Computed values

In4GaBi5 (R3m) by PET-MAD-S 1.6 (machine-learned potential) → E_form -0.1 eV atom⁻¹